{"formula": "Ca4RuO6", "sg": "R-3c, #167", "xc": "SevenNet-l3i5 (machine-learned potential)", "bulk modulus [GPa]": 108}
{"formula": "Sc4RuZn", "sg": "P4/mmm", "case": "neutral Zn-on-Ru antisite, 24-atom cell, from the pure elements", "xc": "MS1", "remark": "doubtful: it includes the strain energy of another functional's geometry", "formation energy [eV]": 0.70}
{"formula": "Ca3NiAl3Si2", "sg": "P-62m, #189", "xc": "PET-OMat-S (machine-learned potential)", "formation energy [eV/atom]": -0.46}
{"formula": "(10-10)-oriented TaWGe surface", "sg": "P-62m, #189", "case": "18.3 Å film", "xc": "PET-MAD-S 1.6 (machine-learned potential)", "surface energy [J/m2]": 2.56}
{"formula": "(010)-oriented Nb2TiVO8 surface", "sg": "Imm2, #44", "case": "10.0 Å film", "xc": "HSE", "remark": "doubtful: a label or description may not fit the structure that was computed", "calculated band gap [eV]": 0.00}
{"formula": "(100)-oriented BeAg2SnS4 surface", "sg": "I-42m, #121", "case": "7.9 Å film", "xc": "HSE", "calculated band gap [eV]": 1.60}
{"formula": "(001)-oriented CaTl2Br4 surface", "sg": "C2/m, #12", "case": "15.8 Å film", "xc": "r²SCAN", "ionization energy [eV]": 6.39}
{"formula": "Y2FeIr4P3", "sg": "C222, #21", "case": "substitutional Co impurity at the Ir site (Co_Ir) (site 2 of 3), 1 in 12", "xc": "MACE-MPA-0 (machine-learned potential)", "substitution energy [eV]": 0.15}
{"formula": "Sc2FePt", "sg": "P4/mmm", "case": "(110) surface, 6.7 Å film", "xc": "r²SCAN", "work function [eV]": 3.95}
{"formula": "Ni2PO5", "sg": "Fddd", "case": "S substituting for P, 1 in 4", "xc": "HSE", "remark": "doubtful: the cell isn't fully relaxed", "substitution energy [eV]": 1.93}
{"formula": "(010)-oriented ScInZnSe3 surface", "sg": "P2_1/m, #11", "case": "7.7 Å film", "xc": "WC", "ionization energy [eV]": 4.90}
{"formula": "Mg2ZrTiN4", "sg": "P2/m, #10", "xc": "HSE", "calculated widest gap near the Fermi level [eV]": 1.560, "calculated gap between filled and empty levels [eV]": 1.560}
{"formula": "K2Cd2STe2", "sg": "C2/m, #12", "xc": "r²SCAN", "calculated widest gap near the Fermi level [eV]": 2.036, "calculated gap between filled and empty levels [eV]": 2.036}
{"formula": "SrPb2Se3", "sg": "Immm, #71", "xc": "r²SCAN", "volume [Å³/atom]": 30.1}
{"formula": "ordered Sr0.5Ca0.5I2", "sg": "P2/m, #10", "case": "2D sheet, 2 layers", "xc": "HSE06+D3", "mean distance to the nearest neighbour [Å]": 3.179, "height between the outermost atoms [Å]": 10.69, "mean spacing of the layers [Å]": 7.100}
{"formula": "(110)-oriented La3CuO6 surface", "sg": "P2/m, #10", "case": "12.6 Å film", "xc": "HSE", "mean distance to the nearest neighbour [Å]": 2.076, "distance between the film's outermost nuclei [Å]": 11.27, "shortest distance between two atoms [Å]": 1.820}
{"formula": "W2Sn2TeS7", "sg": "P1, #1", "xc": "HSE", "density of states within about 0.4 eV of the Fermi level [states/eV per atom]": 0.253}
{"formula": "Rh2Co", "case": "(0001) surface slab, about 13 Å thick ({111} on the underlying cubic axes), with Ag for the outermost Rh", "xc": "HSE", "calculated band gap [eV]": 0.00}
{"formula": "Cd5ZnSeTe5", "sg": "Cm, #8", "xc": "r²SCAN", "lattice constant a [Å]": 16.80, "lattice constant b [Å]": 4.520, "lattice constant c [Å]": 10.83}
{"formula": "(110)-oriented Ir2Ni5Ga surface", "sg": "Fmmm, #69", "case": "4.2 Å film", "xc": "r²SCAN", "net magnetic moment [μB/atom]": 0.72}
{"formula": "ordered ZnSe0.125Te0.875", "sg": "Pmm2, #25", "case": "substitutional Al impurity at the Zn site (Al_Zn) (site 5 of 6), 1 in 16", "xc": "r²SCAN", "lattice constant a [Å]": 4.321, "lattice constant b [Å]": 8.611, "lattice constant c [Å]": 12.12, "mean distance from the doped site to its 4 nearest neighbours [Å]": 2.652, "change in volume per atom [%]": 1.319}
{"formula": "(001)-oriented Y2Pt2In3 surface", "sg": "C2/m, #12", "case": "13.6 Å film", "xc": "r2SCAN+SOC", "work function [eV]": 4.06}
{"formula": "(001)-oriented Mg2YAu surface", "sg": "Cmcm, #63", "case": "12.0 Å film", "xc": "DFT-LDA", "work function [eV]": 3.42}
{"formula": "(10-10)-oriented BaCoO2 surface", "sg": "P3_121, #152", "case": "16.4 Å film", "xc": "rigid-ion Morse (force field)", "surface energy [J/m2]": 1.08}
{"formula": "TaW3GeSi7", "sg": "P4mm, #99", "case": "substitutional Nb impurity at the W site (Nb_W) (next to 10 Si), 8.33% Nb", "xc": "HSE", "density of states within about 0.4 eV of the Fermi level [states/eV per atom]": 0.191}
{"formula": "Ti2TaSi6", "sg": "C222", "xc": "HSE", "density of states within about 0.4 eV of the Fermi level [states/eV per atom]": 0.236}
{"formula": "Sr2Al3Sn", "sg": "R-3m, #166", "xc": "N12-SX", "density of states within about 0.4 eV of the Fermi level [states/eV per atom]": 0.337}
{"formula": "Pb4S2SeTe", "sg": "R-3m", "case": "(10-10) surface, 3.7 Å film", "xc": "r2SCAN+rVV10", "ionization energy [eV]": 4.59}
{"formula": "TaPdNiTe3", "case": "sheet", "xc": "v2-sregTM", "remark": "doubtful", "density of states within about 0.4 eV of the Fermi level [states/eV per atom]": 0.431}
{"formula": "Ba2Pd3In", "sg": "R-3m, #166", "case": "neutral N interstitial (N_i), 24-atom cell, from the pure elements", "xc": "GGA-PBEsol", "formation energy [eV]": 0.82}
{"formula": "HfSTe", "sg": "P3m1", "case": "sheet, 3 layers", "xc": "DFT-LDA", "calculated band gap [eV]": 0.00}
{"formula": "SrIn2SnO6", "sg": "R3, #146", "xc": "HSE", "calculated widest gap near the Fermi level [eV]": 3.015, "calculated gap between filled and empty levels [eV]": 3.015}